Relaxed structures from a DFT study of In on As's site near the interface of HfO2 on In-terminated InAs(001)

They can include metastable forms and reference structures, such as a clean host or a free molecule. Learned potentials proposed many of the starting structures, and made any amorphous part.

A periodic cell (As39H2Hf42In49O95, charge +2, net moment 2 μB), relaxed in HSE06:
227
Lattice="12.2171 0 0 0 12.2171 0 -0.5656 0.4822 28.2393" pbc="T T T"
O 0.861 0.744 0.039
In 12.006 2.758 0.213
In 5.899 3.268 0.182
In 8.627 6.889 0.395
In 9.31 11.87 0.444
In 2.869 0.14 0.679
In 2.767 6.531 0.755
As 10.667 7.965 1.614
As 1.219 4.62 1.684
As 7.379 4.895 1.693
As 10.373 1.6 1.844
As 7.373 10.747 1.783
As 4.579 1.676 1.911
As 4.54 8.025 1.874
As 1.335 10.716 2.017
In 2.885 3.219 3.204
In 8.848 3.284 3.219
In 11.941 6.23 3.156
In 9.039 9.269 3.249
In 12.006 0.129 3.342
In 5.909 6.316 3.339
In 5.96 0.063 3.385
In 2.899 9.277 3.486
As 1.371 1.69 4.792
As 7.472 1.671 4.836
As 10.504 4.68 4.758
As 4.322 4.788 4.818
As 1.281 7.675 4.821
As 7.485 7.792 4.872
As 10.456 10.833 4.862
As 4.434 10.827 4.969
In 5.704 3.024 6.19
In -0.127 3.225 6.306
In 9.192 6.354 6.251
In 12.038 9.296 6.311
In 2.825 0.149 6.362
In 8.943 0.121 6.39
In 2.796 6.241 6.409
In 5.979 9.309 6.441
As 10.571 1.647 7.819
In 7.194 4.911 7.821
As 4.282 1.689 7.934
As 4.378 7.774 7.901
As 10.538 7.823 7.929
As 1.354 10.784 7.866
As 1.273 4.756 7.953
As 7.474 10.833 7.984
In -0.175 12.274 9.402
In 5.841 12.355 9.379
In 2.793 3.25 9.472
In -0.179 6.339 9.496
In 2.867 9.312 9.477
In 8.995 9.275 9.5
In 9.298 3.014 9.6
In 5.686 6.447 9.755
As 7.373 1.777 10.784
As 1.244 1.674 10.912
As 10.424 4.873 11.004
As 10.608 10.733 10.989
As 4.402 10.829 10.979
As 4.191 4.816 11.106
As 7.418 7.847 11.108
As 1.317 7.865 11.069
In 8.883 12.277 12.198
In 11.928 3.196 12.432
In 5.957 3.354 12.374
In 2.8 12.369 12.394
In 8.867 6.296 12.682
In 2.718 6.38 12.732
In 5.939 9.431 12.668
In -0.042 9.397 12.785
As 4.487 1.673 13.673
As 10.191 1.696 13.725
As 7.738 10.818 13.982
As 1.229 4.591 14.055
As 7.324 4.7 14.171
As 10.593 7.647 14.167
As 4.283 7.982 14.19
As 1.49 11.081 14.249
In 5.997 12.367 15.133
In 11.779 0.435 15.324
In 3.106 3.174 15.252
In 8.519 2.719 15.526
In 11.51 5.535 15.533
In 5.575 6.124 15.509
In 9.521 9.309 15.878
In 3.227 9.742 15.97
O 11.092 10.789 16.046
O 10.07 4.131 16.124
O 3.909 4.926 16.057
O 5.127 10.836 16.223
O 6.684 1.718 16.432
O 2.707 1.725 16.6
O -0.154 1.981 16.786
H 8.095 9.355 16.829
O 9.424 1.703 17.188
O 1.573 9.274 17.314
O 10.856 8.375 17.543
O 5.621 6.344 17.642
O 11.781 5.381 17.684
O 8.437 6.561 17.653
Hf 10.708 3.228 17.834
O 4.131 9.068 17.812
Hf -0.237 10.155 17.761
Hf 1.454 1.705 18.03
Hf 3.866 5.306 18.078
Hf 5.683 10.377 18.181
Hf 5.844 1.834 18.282
O 4.694 3.375 18.301
O 0.788 11.948 18.296
Hf 10.233 6.717 18.512
O 7.537 11.404 18.526
O 4.921 12.303 18.493
O 2.281 3.932 18.552
O 10.112 10.892 18.604
O 2.294 6.551 18.693
Hf 9.08 0.501 18.807
Hf 7.082 6.821 18.999
O 6.918 8.897 18.989
O 9.748 4.605 19.141
Hf 2.587 8.687 19.096
O 0.111 3.096 19.194
O 7.564 2.042 19.26
Hf 0.775 5.172 19.443
O 10.033 2.136 19.64
O 2.606 1.311 19.674
O 0.468 9.62 19.681
Hf 8.634 9.973 19.736
O 2.898 10.608 19.756
O 9.021 7.787 19.863
O 4.358 5.135 20.046
O 11.756 6.876 19.963
O 7.241 5.088 20.077
Hf 3.482 3.233 20.227
O 4.33 7.929 20.188
O 5.339 10.468 20.236
Hf 8.468 3.514 20.322
O 5.059 1.908 20.413
Hf 1.225 11.503 20.426
Hf 4.24 12.142 20.454
O 11.735 12.53 20.579
O 9.007 11.854 20.737
O 2.142 4.912 20.988
Hf 11.538 2.381 21.106
O 1.834 7.863 21.106
O 10.22 9.539 21.241
Hf -0.062 8.422 21.272
O -0.29 4.546 21.387
Hf 3.46 6.521 21.421
O 6.876 7.316 21.462
Hf 5.612 8.918 21.498
O 7.67 9.773 21.698
O 1.219 2.53 21.842
O 2.648 12.182 21.824
O 5.798 12.361 21.905
O 9.727 3.245 21.984
O 6.974 3.301 22.02
O 8.877 5.862 22.044
Hf 8.873 7.961 22.012
Hf 10.568 11.516 22.089
O 0.398 10.456 22.17
O 3.73 2.908 22.267
Hf 6.899 5.318 22.323
O 4.997 5.623 22.52
Hf 5.514 1.974 22.594
O 11.173 1.171 22.705
O 10.855 7.452 22.65
Hf 10.56 5.102 22.806
O 4.223 8.068 22.776
Hf 1.416 4.469 22.88
Hf 2.327 1.465 23.223
O 5.58 10.114 23.227
Hf 7.143 11.417 23.166
O 2.728 5.889 23.31
O 9.03 12.255 23.414
O 0.083 5.636 23.827
Hf 9.834 1.951 23.98
O 8.603 8.063 23.973
O 4.085 1.067 24.103
O 6.699 1.072 24.086
O 11.088 3.52 24.125
O 10.845 10.632 24.052
O 1.894 3.17 24.324
O 6.874 5.347 24.34
O 1.025 0.434 24.357
Hf 4.515 6.159 24.429
Hf 0.727 10.603 24.379
Hf 4.262 9.262 24.552
O 9.833 5.743 24.681
O 0.38 8.599 24.704
O 2.746 10.591 24.714
Hf 10.59 7.835 24.802
O 8.388 3.021 24.899
O 7.75 10.538 24.962
O 5.755 7.825 25.058
O 3.187 7.661 25.26
O 4.135 4.56 25.434
O 10.631 0.949 25.525
Hf 11.589 4.821 25.708
Hf 7.478 8.582 25.712
Hf 9.605 11.203 25.652
Hf 8.253 4.878 25.867
Hf 7.008 1.82 25.953
O 9.692 9.134 26.036
Hf 3.916 12.255 25.993
Hf 1.345 7.385 26.101
O 5.042 10.441 26.053
O 1.376 5.354 26.183
O 11.533 6.828 26.243
Hf 0.335 1.015 26.286
Hf 2.538 3.685 26.29
O 0.239 11.122 26.328
O 2.427 1.438 26.526
O 0.275 3.135 26.568
O 8.094 6.757 26.618
O 8.22 0.484 26.662
O 5.284 1.26 26.689
O 6.907 3.64 26.967
O 10.045 4.338 26.968
H 2.913 6.723 27.412
O 6.921 8.896 27.661
O 10.096 11.164 27.671
O 1.008 8.45 27.759
O 3.524 11.49 27.865
O 3.38 4.057 27.996
In -0.372 10.043 28.167
In 5.181 10.102 28.195

A periodic cell (As39H2Hf42In49O95, charge +1, net moment 1 μB), relaxed in HSE06:
227
Lattice="12.2171 0 0 0 12.2171 0 -0.5656 0.4822 28.2393" pbc="T T T"
O 0.88 0.742 0.043
In 12.019 2.758 0.23
In 5.909 3.279 0.219
In 8.619 6.881 0.406
In 9.301 11.864 0.455
In 2.866 0.115 0.717
In 2.771 6.52 0.757
As 10.661 7.965 1.616
As 1.214 4.619 1.682
As 7.389 4.893 1.725
As 10.361 1.605 1.843
As 7.368 10.742 1.794
As 4.575 1.67 1.915
As 4.553 8.005 1.875
As 1.322 10.697 2.033
In 2.881 3.222 3.208
In 11.932 6.225 3.161
In 11.989 0.129 3.343
In 8.855 3.281 3.281
In 9.019 9.242 3.274
In 5.974 0.079 3.404
In 5.918 6.312 3.389
In 2.913 9.261 3.487
As 1.37 1.679 4.782
As 10.501 4.723 4.782
As 4.316 4.752 4.819
As 1.281 7.672 4.815
As 7.421 1.702 4.882
As 7.539 7.74 4.921
As 10.442 10.835 4.86
As 4.444 10.815 4.963
In 2.81 0.12 6.349
In 5.7 3.089 6.349
In 12.088 3.234 6.28
In 12.043 9.305 6.296
In 8.924 0.138 6.378
In 2.805 6.228 6.39
In 6.002 9.285 6.422
In 9.164 6.253 6.452
As 10.582 1.646 7.804
In 7.227 4.836 7.835
As 4.226 1.634 7.935
As 1.276 4.753 7.948
As 4.377 7.774 7.887
As 10.583 7.859 7.926
As 1.35 10.775 7.865
As 7.475 10.829 7.98
In -0.175 12.276 9.391
In 5.84 12.359 9.366
In 2.787 3.233 9.466
In -0.159 6.361 9.485
In 2.884 9.312 9.464
In 9.006 9.269 9.49
In 9.325 3.07 9.555
In 5.692 6.394 9.697
As 7.393 1.803 10.741
As 1.238 1.668 10.92
As 10.458 4.887 11.01
As 10.606 10.742 10.988
As 4.416 10.826 10.979
As 4.182 4.812 11.1
As 7.408 7.826 11.076
As 1.337 7.873 11.073
In 8.884 12.302 12.174
In 5.964 3.353 12.345
In 11.935 3.202 12.433
In 2.81 12.367 12.384
In 5.956 9.415 12.649
In 8.87 6.302 12.658
In 2.732 6.378 12.726
In -0.038 9.403 12.77
As 4.498 1.675 13.664
As 10.193 1.701 13.724
As 7.746 10.829 13.962
As 1.234 4.598 14.06
As 7.326 4.7 14.156
As 10.59 7.654 14.158
As 4.296 7.983 14.19
As 1.497 11.082 14.245
In 6.003 12.365 15.125
In 3.11 3.173 15.241
In 11.787 0.438 15.31
In 8.519 2.725 15.516
In 11.508 5.543 15.526
In 5.582 6.12 15.504
In 9.507 9.338 15.839
In 3.23 9.742 15.96
O 11.09 10.798 16.044
O 10.07 4.137 16.123
O 3.917 4.921 16.057
O 5.134 10.838 16.223
O 6.681 1.715 16.433
O 2.706 1.73 16.598
O -0.156 1.982 16.785
H 8.109 9.358 16.836
O 9.418 1.712 17.187
O 1.572 9.276 17.311
O 10.858 8.379 17.542
O 5.622 6.344 17.642
O 11.78 5.387 17.683
O 8.436 6.562 17.653
Hf 10.706 3.232 17.829
O 4.129 9.073 17.81
Hf -0.243 10.152 17.753
Hf 1.452 1.707 18.026
Hf 3.867 5.306 18.073
Hf 5.682 10.38 18.178
Hf 5.843 1.833 18.279
O 4.695 3.375 18.303
O 0.788 11.951 18.296
O 2.28 3.935 18.549
Hf 10.235 6.725 18.506
O 7.536 11.408 18.525
O 4.917 12.303 18.494
O 10.111 10.896 18.602
O 2.295 6.553 18.689
Hf 9.079 0.504 18.803
Hf 7.082 6.824 18.998
O 6.917 8.9 18.988
O 9.746 4.606 19.138
Hf 2.584 8.69 19.09
O 0.109 3.101 19.192
O 7.561 2.043 19.26
Hf 0.773 5.175 19.439
O 10.031 2.138 19.638
O 2.604 1.315 19.671
O 0.465 9.623 19.677
Hf 8.634 9.976 19.733
O 2.896 10.609 19.756
O 9.021 7.791 19.861
O 4.356 5.137 20.043
O 11.755 6.879 19.961
O 7.24 5.09 20.075
Hf 3.48 3.234 20.226
O 4.33 7.932 20.185
O 5.337 10.471 20.236
Hf 8.467 3.517 20.32
O 5.056 1.908 20.415
Hf 1.221 11.505 20.422
Hf 4.238 12.144 20.456
O 11.735 12.535 20.579
O 9.009 11.857 20.732
O 2.14 4.915 20.984
Hf 11.535 2.386 21.105
O 1.833 7.866 21.101
O 10.218 9.542 21.239
Hf -0.063 8.427 21.271
O -0.292 4.549 21.385
Hf 3.459 6.524 21.415
O 6.875 7.319 21.462
Hf 5.611 8.921 21.498
O 7.669 9.776 21.697
O 1.217 2.532 21.84
O 2.644 12.187 21.821
O 5.796 12.362 21.907
O 6.97 3.303 22.02
O 9.724 3.251 21.979
O 8.876 5.866 22.042
Hf 8.871 7.965 22.013
Hf 10.566 11.52 22.089
O 0.394 10.456 22.167
O 3.727 2.912 22.265
Hf 6.9 5.319 22.327
O 4.996 5.627 22.514
Hf 5.51 1.974 22.597
O 10.854 7.455 22.648
O 11.167 1.177 22.702
Hf 10.557 5.103 22.806
O 4.223 8.07 22.773
Hf 1.414 4.473 22.877
Hf 2.322 1.467 23.227
O 5.578 10.114 23.228
Hf 7.14 11.421 23.175
O 2.725 5.894 23.302
O 9.026 12.259 23.408
O 0.08 5.636 23.826
Hf 9.833 1.949 23.987
O 8.602 8.066 23.972
O 4.083 1.068 24.096
O 6.696 1.073 24.088
O 11.084 3.521 24.123
O 10.841 10.637 24.051
O 1.887 3.174 24.319
O 6.87 5.349 24.338
O 1.018 0.433 24.353
Hf 4.514 6.16 24.424
Hf 0.72 10.603 24.385
Hf 4.26 9.262 24.555
O 9.83 5.745 24.678
O 0.377 8.598 24.704
O 2.743 10.591 24.712
Hf 10.589 7.833 24.803
O 8.383 3.022 24.896
O 7.75 10.54 24.966
O 5.755 7.825 25.057
O 3.184 7.661 25.254
O 4.129 4.554 25.412
O 10.633 0.948 25.526
Hf 11.586 4.818 25.709
Hf 7.477 8.58 25.72
Hf 9.606 11.204 25.662
Hf 8.253 4.875 25.876
Hf 7.005 1.821 25.96
O 9.692 9.134 26.036
Hf 3.908 12.252 25.997
Hf 1.345 7.381 26.105
O 5.036 10.434 26.058
O 1.373 5.349 26.181
O 11.532 6.825 26.243
Hf 0.341 1.015 26.295
Hf 2.542 3.683 26.289
O 0.232 11.119 26.329
O 2.426 1.447 26.5
O 0.266 3.131 26.569
O 8.091 6.755 26.619
O 8.221 0.486 26.662
O 5.285 1.245 26.684
O 6.905 3.639 26.971
O 10.036 4.341 26.96
H 2.904 6.726 27.402
O 6.921 8.893 27.66
O 10.094 11.167 27.674
O 1.008 8.447 27.757
O 3.509 11.489 27.861
O 3.4 4.069 27.98
In -0.383 10.03 28.181
In 5.179 10.102 28.208

A periodic cell (As39H2Hf42In49O95), relaxed in HSE06:
227
Lattice="12.2171 0 0 0 12.2171 0 -0.5656 0.4822 28.2393" pbc="T T T"
O 0.907 0.727 0.041
In 12.038 2.746 0.24
In 5.913 3.268 0.237
In 8.619 6.87 0.409
In 9.3 11.845 0.459
In 2.867 0.087 0.748
In 2.781 6.509 0.755
As 10.661 7.956 1.619
As 1.225 4.61 1.673
As 7.395 4.883 1.733
As 10.375 1.581 1.832
As 7.373 10.703 1.785
As 4.577 1.652 1.922
As 4.552 7.999 1.877
As 1.317 10.672 2.049
In 2.884 3.216 3.217
In 11.952 6.22 3.16
In 8.871 3.252 3.275
In 9.013 9.21 3.301
In 11.991 0.111 3.362
In 5.917 6.305 3.401
In 5.976 12.251 3.39
In 2.913 9.242 3.511
As 10.533 4.694 4.749
As 7.433 1.646 4.828
As 1.384 1.659 4.786
As 4.313 4.741 4.81
As 1.288 7.654 4.839
As 10.446 10.813 4.872
As 7.542 7.706 4.95
As 4.451 10.795 4.977
In 5.817 3.129 6.298
In -0.11 3.224 6.281
In 12.035 9.28 6.328
In 2.835 0.124 6.376
In 8.927 0.131 6.378
In 2.846 6.235 6.417
In 9.137 6.12 6.452
In 5.987 9.247 6.453
As 10.575 1.659 7.805
As 4.274 1.684 7.894
As 1.286 4.755 7.949
In 7.214 4.785 7.911
As 10.534 7.815 7.908
As 1.351 10.777 7.873
As 4.404 7.744 7.958
As 7.471 10.827 7.98
In 5.843 0.17 9.35
In -0.174 12.293 9.383
In 9.33 3.146 9.527
In 2.824 3.25 9.462
In -0.157 6.379 9.475
In 2.904 9.315 9.458
In 8.991 9.253 9.494
In 5.822 6.277 9.699
As 7.406 1.838 10.722
As 1.246 1.689 10.906
As 10.479 4.914 11.027
As 10.603 10.748 10.972
As 4.424 10.85 10.979
As 4.163 4.849 11.124
As 1.339 7.891 11.07
As 7.386 7.861 11.113
In 8.913 12.349 12.141
In 5.954 3.376 12.327
In 11.952 3.225 12.43
In 2.806 12.382 12.372
In 8.877 6.343 12.653
In 2.72 6.39 12.728
In 5.949 9.428 12.655
In -0.043 9.411 12.757
As 4.486 1.699 13.658
As 10.207 1.724 13.725
As 7.715 10.914 13.939
As 1.215 4.633 14.081
As 7.33 4.714 14.144
As 10.575 7.698 14.177
As 4.291 7.994 14.2
As 1.497 11.091 14.236
In 5.967 12.406 15.145
In 3.088 3.189 15.235
In 11.801 0.45 15.302
In 8.516 2.743 15.51
In 11.482 5.573 15.535
In 5.582 6.121 15.499
In 9.395 9.506 15.671
In 3.224 9.748 15.955
O 11.062 10.823 16.037
O 10.059 4.151 16.134
O 3.917 4.925 16.062
O 5.134 10.849 16.226
O 6.673 1.739 16.449
O 2.698 1.737 16.592
O -0.163 1.992 16.786
H 8.182 9.329 16.878
O 9.407 1.722 17.189
O 1.569 9.285 17.305
O 5.618 6.347 17.644
O 10.9 8.365 17.585
O 11.773 5.385 17.692
O 8.432 6.55 17.663
Hf -0.278 10.122 17.734
Hf 10.701 3.238 17.831
O 4.126 9.08 17.809
Hf 1.445 1.703 18.022
Hf 3.862 5.312 18.074
Hf 5.678 10.383 18.179
Hf 5.839 1.842 18.291
O 4.688 3.382 18.314
O 0.787 11.956 18.298
Hf 10.234 6.736 18.509
O 7.535 11.409 18.521
O 4.916 12.31 18.497
O 2.275 3.943 18.551
O 10.113 10.905 18.607
O 2.289 6.559 18.689
Hf 9.077 0.508 18.802
Hf 7.078 6.821 18.998
O 6.912 8.901 18.985
Hf 2.576 8.696 19.082
O 0.106 3.1 19.195
O 9.744 4.601 19.15
O 7.558 2.041 19.272
Hf 0.766 5.175 19.439
O 10.029 2.135 19.642
O 2.605 1.321 19.667
O 0.463 9.625 19.669
Hf 8.634 9.976 19.725
O 2.898 10.611 19.755
O 9.014 7.796 19.863
O 4.35 5.143 20.046
O 11.751 6.87 19.977
O 7.233 5.088 20.078
Hf 3.472 3.239 20.227
O 4.328 7.936 20.183
O 5.336 10.475 20.237
Hf 8.466 3.518 20.325
O 5.049 1.912 20.422
Hf 1.213 11.506 20.399
Hf 4.232 12.146 20.457
O 11.728 12.535 20.582
O 9.003 11.856 20.733
O 2.135 4.92 20.985
Hf 11.532 2.386 21.105
O 1.831 7.873 21.099
O 10.216 9.543 21.236
Hf -0.066 8.431 21.266
O -0.294 4.544 21.39
Hf 3.454 6.53 21.412
O 6.873 7.32 21.463
Hf 5.609 8.922 21.494
O 7.667 9.776 21.694
O 1.217 2.533 21.835
O 2.635 12.19 21.813
O 5.795 12.363 21.906
O 9.721 3.25 21.984
O 6.965 3.304 22.027
O 8.873 5.865 22.04
Hf 8.869 7.966 22.01
Hf 10.565 11.519 22.086
O 0.389 10.454 22.163
O 3.723 2.918 22.268
Hf 6.896 5.32 22.329
O 4.993 5.632 22.512
Hf 5.503 1.974 22.6
O 10.852 7.458 22.648
O 11.166 1.177 22.704
Hf 10.554 5.102 22.807
O 4.218 8.074 22.769
Hf 1.411 4.474 22.877
Hf 2.317 1.465 23.224
O 5.577 10.115 23.227
Hf 7.14 11.421 23.172
O 2.721 5.898 23.3
O 9.025 12.259 23.41
O 0.077 5.636 23.826
Hf 9.837 1.944 23.993
O 8.6 8.06 23.969
O 10.839 10.634 24.049
O 4.082 1.064 24.087
O 6.693 1.069 24.089
O 11.083 3.519 24.124
O 1.012 0.426 24.345
O 1.879 3.173 24.315
O 6.868 5.344 24.338
Hf 4.508 6.158 24.421
Hf 0.718 10.598 24.38
Hf 4.259 9.261 24.552
O 9.828 5.742 24.677
O 0.375 8.592 24.703
O 2.742 10.589 24.705
Hf 10.587 7.827 24.8
O 8.381 3.015 24.896
O 7.749 10.534 24.962
O 5.753 7.82 25.051
O 3.181 7.66 25.251
O 4.125 4.548 25.4
O 10.637 0.942 25.529
Hf 11.582 4.812 25.712
Hf 7.475 8.574 25.719
Hf 9.606 11.199 25.662
Hf 8.251 4.867 25.88
Hf 7.007 1.813 25.962
O 9.689 9.128 26.032
Hf 3.905 12.248 25.997
Hf 1.343 7.374 26.104
O 5.033 10.426 26.058
O 1.371 5.342 26.181
O 11.53 6.821 26.242
Hf 0.35 1.006 26.295
Hf 2.544 3.676 26.287
O 0.237 11.111 26.326
O 2.429 1.45 26.471
O 0.261 3.123 26.57
O 8.092 6.748 26.616
O 8.223 0.477 26.662
O 5.287 1.234 26.68
O 6.904 3.63 26.971
O 10.03 4.338 26.955
H 2.907 6.724 27.395
O 6.917 8.877 27.654
O 10.099 11.158 27.669
O 1.011 8.44 27.754
O 3.5 11.486 27.854
O 3.41 4.061 27.971
In -0.382 10.021 28.187
In 5.173 10.087 28.209

A periodic cell (As39H2Hf42In49O95, charge -1, net moment 1 μB), relaxed in HSE06:
227
Lattice="12.2171 0 0 0 12.2171 0 -0.5656 0.4822 28.2393" pbc="T T T"
O 0.93 0.734 0.041
In 12.073 2.75 0.259
In 5.913 3.275 0.253
In 8.615 6.875 0.413
In 9.312 11.891 0.444
In 2.868 0.078 0.783
In 2.777 6.531 0.755
As 10.662 7.965 1.608
As 1.229 4.63 1.677
As 7.393 4.894 1.739
As 7.369 10.768 1.748
As 10.39 1.603 1.839
As 4.568 1.667 1.936
As 4.543 8.023 1.871
As 1.302 10.672 2.06
In 2.879 3.238 3.237
In 11.944 6.229 3.171
In 8.878 3.27 3.293
In 9.013 9.279 3.251
In 5.985 0.064 3.405
In 11.996 0.128 3.387
In 5.911 6.331 3.4
In 2.911 9.256 3.527
As 1.375 1.688 4.807
As 7.442 1.665 4.845
As 10.519 4.725 4.767
As 4.316 4.762 4.81
As 1.282 7.666 4.843
As 7.532 7.804 4.869
As 10.445 10.826 4.874
As 4.443 10.826 4.977
In 5.851 3.193 6.324
In 12.061 3.219 6.318
In 12.032 9.29 6.344
In 2.84 0.154 6.396
In 8.951 0.157 6.4
In 2.837 6.24 6.423
In 9.051 6.214 6.382
In 5.981 9.272 6.448
As 4.308 1.702 7.9
As 10.562 1.66 7.866
In 7.33 4.787 7.913
As 4.39 7.766 7.946
As 10.527 7.807 7.897
As 1.354 10.79 7.878
As 1.281 4.753 7.955
As 7.475 10.835 7.98
In 5.856 0.175 9.379
In 9.128 3.222 9.427
In -0.181 12.292 9.389
In 2.83 3.243 9.462
In 12.017 6.343 9.487
In 8.994 9.246 9.487
In 2.889 9.309 9.454
In 5.84 6.268 9.62
As 7.446 1.735 10.803
As 1.261 1.673 10.912
As 10.463 4.841 11.02
As 10.624 10.714 10.981
As 4.426 10.827 10.977
As 4.209 4.834 11.099
As 7.393 7.832 11.096
As 1.338 7.856 11.06
In 8.933 12.28 12.181
In 5.973 3.326 12.309
In 11.951 3.208 12.417
In 2.816 12.361 12.371
In 8.908 6.309 12.619
In 5.95 9.387 12.64
In 2.736 6.352 12.701
In -0.034 9.369 12.755
As 4.482 1.687 13.667
As 10.221 1.697 13.731
As 7.702 10.865 13.964
As 1.218 4.614 14.076
As 7.335 4.696 14.128
As 10.563 7.687 14.185
As 4.288 7.968 14.194
As 1.504 11.065 14.234
In 5.967 12.393 15.142
In 3.082 3.177 15.233
In 11.815 0.431 15.299
In 8.527 2.736 15.494
In 11.489 5.567 15.525
In 5.589 6.098 15.486
In 9.373 9.509 15.658
In 3.228 9.733 15.945
O 11.059 10.811 16.043
O 10.068 4.144 16.134
O 3.922 4.909 16.065
O 5.134 10.839 16.233
O 6.673 1.723 16.453
O 2.704 1.73 16.605
O -0.163 1.979 16.795
H 8.255 9.306 16.953
O 9.402 1.721 17.193
O 1.571 9.28 17.309
O 5.622 6.34 17.641
O 10.923 8.352 17.609
O 11.776 5.38 17.697
O 8.437 6.543 17.665
Hf -0.279 10.113 17.732
Hf 10.703 3.23 17.826
O 4.125 9.072 17.811
Hf 1.446 1.695 18.027
Hf 3.865 5.309 18.068
Hf 5.673 10.378 18.181
Hf 5.84 1.836 18.285
O 4.693 3.38 18.318
O 0.791 11.95 18.307
Hf 10.239 6.728 18.511
O 7.533 11.402 18.523
O 4.914 12.305 18.5
O 2.277 3.94 18.55
O 10.118 10.908 18.613
O 2.291 6.556 18.689
Hf 9.075 0.505 18.8
Hf 7.079 6.816 18.994
O 6.904 8.894 18.994
Hf 2.574 8.694 19.08
O 0.107 3.096 19.2
O 9.745 4.592 19.152
O 7.555 2.035 19.274
Hf 0.767 5.17 19.436
O 10.029 2.127 19.645
O 2.608 1.322 19.672
O 0.465 9.62 19.673
Hf 8.636 9.97 19.718
O 2.898 10.608 19.758
O 9.014 7.792 19.863
O 4.352 5.144 20.043
O 11.752 6.862 19.985
O 7.235 5.085 20.078
Hf 3.476 3.239 20.223
O 4.327 7.935 20.185
O 5.334 10.474 20.241
Hf 8.465 3.513 20.323
O 5.05 1.909 20.425
Hf 1.211 11.5 20.402
Hf 4.23 12.145 20.459
O 11.73 12.534 20.589
O 9 11.852 20.736
O 2.137 4.915 20.983
Hf 11.53 2.387 21.106
O 1.83 7.87 21.103
O 10.215 9.541 21.236
Hf -0.066 8.427 21.267
O -0.294 4.542 21.392
Hf 3.454 6.527 21.409
O 6.872 7.317 21.467
Hf 5.61 8.92 21.492
O 7.667 9.774 21.692
O 1.212 2.53 21.84
O 2.633 12.188 21.816
O 5.795 12.361 21.904
O 6.963 3.303 22.026
O 9.719 3.253 21.982
O 8.872 5.867 22.041
Hf 8.867 7.967 22.01
Hf 10.562 11.519 22.085
O 0.386 10.451 22.164
O 3.72 2.919 22.265
Hf 6.896 5.319 22.329
O 4.991 5.626 22.506
Hf 5.501 1.974 22.596
O 10.85 7.458 22.649
O 11.155 1.179 22.703
Hf 10.552 5.104 22.808
O 4.223 8.069 22.771
Hf 1.41 4.475 22.874
Hf 2.316 1.465 23.225
O 5.576 10.115 23.226
Hf 7.139 11.42 23.169
O 2.72 5.899 23.297
O 9.024 12.257 23.415
O 0.075 5.635 23.827
Hf 9.832 1.946 23.998
O 8.598 8.067 23.969
O 10.837 10.633 24.048
O 4.085 1.064 24.08
O 6.695 1.073 24.082
O 11.077 3.522 24.126
O 1.005 0.426 24.338
O 1.876 3.176 24.311
O 6.857 5.354 24.337
Hf 4.514 6.161 24.415
Hf 0.715 10.599 24.382
Hf 4.258 9.262 24.553
O 9.825 5.748 24.673
O 0.373 8.593 24.699
O 2.74 10.59 24.701
Hf 10.583 7.832 24.8
O 8.374 3.027 24.885
O 7.743 10.539 24.963
O 5.751 7.825 25.054
O 3.18 7.662 25.247
O 4.123 4.551 25.39
O 10.642 0.947 25.527
Hf 11.575 4.814 25.714
Hf 7.474 8.579 25.724
Hf 9.603 11.206 25.658
Hf 8.251 4.872 25.886
Hf 7 1.825 25.953
O 9.687 9.134 26.032
Hf 3.899 12.253 25.998
Hf 1.342 7.375 26.102
O 5.026 10.428 26.059
O 1.366 5.343 26.18
O 11.527 6.824 26.241
Hf 0.357 1.008 26.297
Hf 2.544 3.68 26.281
O 0.237 11.114 26.325
O 2.428 1.462 26.441
O 8.228 0.497 26.64
O 0.254 3.125 26.57
O 8.091 6.755 26.614
O 5.286 1.234 26.675
O 10.018 4.348 26.947
O 6.901 3.637 26.97
H 2.9 6.728 27.394
O 1.009 8.45 27.743
O 6.916 8.882 27.654
O 10.096 11.176 27.661
O 3.487 11.5 27.85
O 3.416 4.062 27.959
In -0.394 10.022 28.193
In 5.172 10.099 28.213
